{"compound": "SrGaPO", "space_group": "P63mc, #186", "system": "temperature: 600 K", "method": "r2SCAN", "median free path (heat carriers) [nm]": 16, "median speed (heat carriers) [km/s]": 2.7, "median lifetime (heat carriers) [ps]": 6.3}
{"compound": "Tl2B2Se7", "space_group": "C2/c, #15", "system": "temperature: 300 K", "method": "r2SCAN+rVV10", "median free path (heat carriers) [nm]": 15, "median speed (heat carriers) [km/s]": 1.3, "median lifetime (heat carriers) [ps]": 12}
{"compound": "Ca6GaN5", "space_group": "P63/mcm", "system": "at 300 K", "method": "r2SCAN", "median free path (heat carriers) [nm]": 10, "median speed (heat carriers) [km/s]": 3.8, "median lifetime (heat carriers) [ps]": 2.5}
{"compound": "La5B4N9", "space_group": "Pbcm", "system": "at 600 K", "method": "r2SCAN", "median free path (heat carriers) [nm]": 8.5, "median speed (heat carriers) [km/s]": 2.8, "median lifetime (heat carriers) [ps]": 3.0}
{"compound": "BaCa2As2", "space_group": "P-3m1", "system": "at 600 K", "method": "r2SCAN+rVV10", "median free path (heat carriers) [nm]": 16, "median speed (heat carriers) [km/s]": 2.2, "median lifetime (heat carriers) [ps]": 6.5}
{"compound": "Ba3CaSe4", "space_group": "Cmmm, #65", "system": "temperature: 600 K", "method": "r2SCAN+rVV10", "median free path (heat carriers) [nm]": 17, "median speed (heat carriers) [km/s]": 1.9, "median lifetime (heat carriers) [ps]": 8.8}
{"compound": "rhombohedral BiAlO3", "space_group": "R3c", "system": "at 300 K", "method": "r2SCAN", "median free path (heat carriers) [nm]": 40, "median speed (heat carriers) [km/s]": 3.0, "median lifetime (heat carriers) [ps]": 13}
{"compound": "ScIn3S6", "space_group": "R3", "system": "at 600 K", "method": "r2SCAN", "median free path (heat carriers) [nm]": 24, "median speed (heat carriers) [km/s]": 2.4, "median lifetime (heat carriers) [ps]": 8.0}
{"compound": "Nd2MgSnO6", "space_group": "P21/c, #14", "system": "temperature: 600 K", "method": "r2SCAN", "median free path (heat carriers) [nm]": 27, "median speed (heat carriers) [km/s]": 3.0, "median lifetime (heat carriers) [ps]": 7.6}
{"compound": "GaZrMoO6", "space_group": "P42nm, #102", "system": "temperature: 300 K", "method": "r2SCAN+U", "median free path (heat carriers) [nm]": 8.4, "median speed (heat carriers) [km/s]": 3.6, "median lifetime (heat carriers) [ps]": 2.4}
{"compound": "CdZnSi2P4", "space_group": "I-4", "system": "at 300 K", "method": "r2SCAN", "median free path (heat carriers) [nm]": 410, "median speed (heat carriers) [km/s]": 3.2, "median lifetime (heat carriers) [ps]": 94}
{"compound": "Ba5Pt2O9", "space_group": "P321", "system": "at 300 K", "method": "r2SCAN", "median free path (heat carriers) [nm]": 26, "median speed (heat carriers) [km/s]": 2.0, "median lifetime (heat carriers) [ps]": 9.8}